Q: What does r²SCAN+rVV10 give for triclinic C14H26N4O10 (P-1)?
A: The mean Bader basin volume (C) is 8.0 Å³, the mean Bader basin volume (H) is 3.8 Å³, the mean Bader basin volume (O) is 17.0 Å³ and the mean Bader basin volume (N) is 12.6 Å³.

Q: What does DFT (r2SCAN) give for tetragonal IrZrCa (P4/nmm)?
A: The mean Bader basin volume (Ca) is 16.5 Å³, the mean Bader basin volume (Zr) is 15.9 Å³ and the mean Bader basin volume (Ir) is 41.7 Å³.

Task: estimate the DFT (r2SCAN) result for YAu2ZnGa2 (P-3m1).
Answer: mean Bader basin volume (Y) 15.9 Å³, mean Bader basin volume (Au) 24.7 Å³, mean Bader basin volume (Zn) 13.4 Å³ and mean Bader basin volume (Ga) 16.5 Å³

Task: estimate the DFT (r2SCAN) result for CaSbS3 (Pnma).
Answer: mean Bader basin volume (Ca) 14.0 Å³, mean Bader basin volume (Sb) 17.6 Å³ and mean Bader basin volume (S) 26.1 Å³

Q: What does r²SCAN+rVV10 give for rhombohedral TeSe2O6 (R3)?
A: The mean Bader basin volume (Te) is 13.8 Å³, the mean Bader basin volume (Se) is 15.5 Å³ and the mean Bader basin volume (O) is 15.4 Å³.

Q: What does r²SCAN+rVV10 give for rhombohedral Bi2HfCa (R3m)?
A: The mean Bader basin volume (Ca) is 15.8 Å³, the mean Bader basin volume (Hf) is 17.3 Å³ and the mean Bader basin volume (Bi) is 43.0 Å³.

Task: estimate the DFT (r2SCAN) result for tetragonal AuPtMg2 (P4/mmm).
Answer: mean Bader basin volume (Mg) 5.4 Å³, mean Bader basin volume (Pt) 27.6 Å³ and mean Bader basin volume (Au) 27.5 Å³

Q: What does DFT (r2SCAN) give for monoclinic EuHF10B2 (P21/m)?
A: The mean Bader basin volume (Eu) is 14.0 Å³, the mean Bader basin volume (B) is 1.0 Å³, the mean Bader basin volume (H) is 0.9 Å³ and the mean Bader basin volume (F) is 14.5 Å³.

Task: estimate the DFT (r2SCAN) result for monoclinic Nb3Ta2Ti2 (C2/m).
Answer: mean Bader basin volume (Ti) 12.3 Å³, mean Bader basin volume (Ta) 20.4 Å³ and mean Bader basin volume (Nb) 19.6 Å³

Task: estimate the DFT (r2SCAN) result for tetragonal Ga4InIrLa (P4/mmm).
Answer: mean Bader basin volume (La) 21.0 Å³, mean Bader basin volume (Ir) 23.6 Å³, mean Bader basin volume (In) 24.5 Å³ and mean Bader basin volume (Ga) 18.3 Å³

Q: What does DFT (r2SCAN) give for triclinic ZnK4O3 (P-1)?
A: The mean Bader basin volume (K) is 20.1 Å³, the mean Bader basin volume (Zn) is 14.8 Å³ and the mean Bader basin volume (O) is 19.2 Å³.

Task: estimate the DFT (r2SCAN) result for Sc2Fe2Ge2C (C2/m).
Answer: mean Bader basin volume (Sc) 10.8 Å³, mean Bader basin volume (Fe) 12.4 Å³, mean Bader basin volume (Ge) 21.5 Å³ and mean Bader basin volume (C) 13.8 Å³

Q: What does r²SCAN+U give for triclinic IrCuCa2O6 (P-1)?
A: The mean Bader basin volume (Ca) is 11.7 Å³, the mean Bader basin volume (Cu) is 9.0 Å³, the mean Bader basin volume (Ir) is 10.4 Å³ and the mean Bader basin volume (O) is 12.3 Å³.

Q: What does DFT (r2SCAN) give for orthorhombic Au4Sr4Ba3 (Immm)?
A: The mean Bader basin volume (Ba) is 33.2 Å³, the mean Bader basin volume (Sr) is 26.3 Å³ and the mean Bader basin volume (Au) is 49.4 Å³.

Q: What does DFT (r2SCAN) give for monoclinic InZnNi4 (C2/m)?
A: The mean Bader basin volume (Ni) is 12.0 Å³, the mean Bader basin volume (Zn) is 11.3 Å³ and the mean Bader basin volume (In) is 14.7 Å³.

Task: estimate the r²SCAN+rVV10 result for hexagonal Bi3Ba5 (P63/mcm).
Answer: mean Bader basin volume (Ba) 33.9 Å³ and mean Bader basin volume (Bi) 58.1 Å³

Q: What does DFT (r2SCAN) give for monoclinic Cu2RhNi2 (C2/m)?
A: The mean Bader basin volume (Ni) is 10.9 Å³, the mean Bader basin volume (Rh) is 14.9 Å³ and the mean Bader basin volume (Cu) is 10.8 Å³.

Q: What does r²SCAN+rVV10 give for monoclinic Rb5ClF4 (C2/m)?
A: The mean Bader basin volume (Rb) is 26.4 Å³, the mean Bader basin volume (Cl) is 34.7 Å³ and the mean Bader basin volume (F) is 18.7 Å³.

Task: estimate the DFT (r2SCAN) result for rhombohedral InSc2C (R-3m).
Answer: mean Bader basin volume (Sc) 11.2 Å³, mean Bader basin volume (In) 33.6 Å³ and mean Bader basin volume (C) 18.0 Å³

Q: What does r²SCAN+rVV10 give for monoclinic iridium triiodide (C2/m)?
A: The mean Bader basin volume (Ir) is 18.4 Å³ and the mean Bader basin volume (I) is 37.6 Å³.

Task: estimate the r²SCAN+rVV10 result for monoclinic CeBaTl2Se4 (P2/m).
Answer: mean Bader basin volume (Tl) 32.7 Å³, mean Bader basin volume (Ba) 27.2 Å³, mean Bader basin volume (Ce) 20.4 Å³ and mean Bader basin volume (Se) 36.1 Å³

Task: estimate the DFT (r2SCAN) result for rhombohedral Zr3LiK3S8 (R-3m).
Answer: mean Bader basin volume (K) 21.2 Å³, mean Bader basin volume (Li) 3.7 Å³, mean Bader basin volume (Zr) 12.6 Å³ and mean Bader basin volume (S) 31.9 Å³

Q: What does DFT (r2SCAN) give for Cr2Ni5Rh (Immm)?
A: The mean Bader basin volume (Cr) is 10.3 Å³, the mean Bader basin volume (Ni) is 11.5 Å³ and the mean Bader basin volume (Rh) is 14.9 Å³.

Task: estimate the r²SCAN+rVV10 result for RbSn2Cl5 (I4/mcm).
Answer: mean Bader basin volume (Rb) 26.5 Å³, mean Bader basin volume (Sn) 21.9 Å³ and mean Bader basin volume (Cl) 30.8 Å³

Q: What does DFT (r2SCAN) give for monoclinic Lu3PO3 (C2/m)?
A: The mean Bader basin volume (Lu) is 13.0 Å³, the mean Bader basin volume (P) is 30.4 Å³ and the mean Bader basin volume (O) is 14.1 Å³.

Q: What does DFT (r2SCAN) give for rhombohedral Pt2Ba6S (R-3)?
A: The mean Bader basin volume (Ba) is 47.0 Å³, the mean Bader basin volume (Pt) is 47.3 Å³ and the mean Bader basin volume (S) is 38.4 Å³.

Task: estimate the DFT (r2SCAN) result for tetragonal Al2PtIrSr (P4/nmm).
Answer: mean Bader basin volume (Sr) 17.4 Å³, mean Bader basin volume (Ir) 28.0 Å³, mean Bader basin volume (Pt) 36.6 Å³ and mean Bader basin volume (Al) 7.4 Å³

Q: What does r²SCAN+rVV10 give for triclinic C28H40N4O4 (P-1)?
A: The mean Bader basin volume (C) is 9.0 Å³, the mean Bader basin volume (H) is 6.1 Å³, the mean Bader basin volume (O) is 17.7 Å³ and the mean Bader basin volume (N) is 12.9 Å³.

Q: What does r²SCAN+U give for monoclinic Nb4FeMnO12 (P21)?
A: The mean Bader basin volume (Mn) is 9.6 Å³, the mean Bader basin volume (Fe) is 9.5 Å³, the mean Bader basin volume (Nb) is 9.3 Å³ and the mean Bader basin volume (O) is 12.8 Å³.

Q: What does DFT (r2SCAN) give for monoclinic Cr5HgSe8 (C2/m)?
A: The mean Bader basin volume (Hg) is 33.6 Å³, the mean Bader basin volume (Cr) is 10.7 Å³ and the mean Bader basin volume (Se) is 26.8 Å³.

Q: What does DFT (r2SCAN) give for monoclinic Pt2Rh6Mo (C2/m)?
A: The mean Bader basin volume (Mo) is 12.2 Å³, the mean Bader basin volume (Rh) is 13.9 Å³ and the mean Bader basin volume (Pt) is 16.0 Å³.

Task: estimate the DFT (r2SCAN) result for HfCo4P2 (P42/mnm).
Answer: mean Bader basin volume (Hf) 12.5 Å³, mean Bader basin volume (Co) 10.4 Å³ and mean Bader basin volume (P) 14.3 Å³